Computed values

r²SCAN gives AsFePd (P2₁/m) a max. atomic moment of 2.63 μ_B, a magnetization of 0.00 T, a magnitude of the spin polarisation P at the Fermi energy of 0.00 % and an energy by which FM order is favored over the best competing order of -57 meV per magnetic atom.
r²SCAN gives Nb2VS4 (Pnnm) a max. atomic moment of 2.11 μ_B, a magnetization of 0.00 T, a magnitude of the spin polarisation P at the Fermi energy of 0.00 % and an energy by which FM order is favored over the best competing order of -134 meV per magnetic atom.